Computed values

| Formula | Theory | Remark | Result |
|---|---|---|---|
| the reaction CH2CHCHCH2O* → CH2CHCCH2O* + H* on Ru(10-15) | rev-vdW-DF2 | this method missed its lab check | forward barrier Ea,fwd, referenced to the adsorbed reactant 0.60 eV |
| SiHCl3* dissociation to SiCl3* + H* at the (111) surface of molybdenum | r2SCAN+rVV10//rev-vdW-DF2 | the same calculation in rev-vdW-DF2 missed its lab check; it probably has a faster way to split; the saddle is mainly another motion than the bond's breaking; further bonds break past the saddle | forward barrier Ea,fwd, referenced to the adsorbed reactant 0.02 eV; apparent activation energy relative to the gas-phase reactant -0.81 eV |